DFT results

compound  symmetry  theory  result
Sc5Ti3N8  R-3m  DFT-PBEsol  net magnetic moment 0.00 μB per atom
Mo4 N1 Ni2  Fd-3m  DFT-r2SCAN  volume 12.5 Å³ per atom